TaTcIrAl (P42/mmc) | DFT-HSE06 (remark: doubtful: it includes the strain energy of another functional's geometry) | ΔE relative to the F-43m configuration: 78.24 meV/atom
tetragonal HfIrSb (P4₂/mmc) | r2SCAN+SOC (remark: doubtful: it includes the strain energy of another functional's geometry) | ΔE relative to the F-43m configuration: 380.9 meV/atom
tetragonal HfPdAgAl (P4₂/mmc) | DFT-HSE06 (remark: doubtful: it includes the strain energy of another functional's geometry) | ΔE relative to the F-43m configuration: 11.56 meV/atom
cubic WMnFeGa (P-43m) | DFT-r2SCAN (remark: doubtful) | ΔE relative to the F-43m configuration: 47.69 meV/atom
tetragonal ZrNH (P4₂22) | DFT-HSE06 (remark: doubtful: it includes the strain energy of another functional's geometry) | ΔE relative to the F-43m configuration: 249.7 meV/atom
tetragonal DyNiSb (P4₂/mmc) | DFT-r2SCAN (remark: doubtful: it includes the strain energy of another functional's geometry) | ΔE relative to the F-43m configuration: 330.1 meV/atom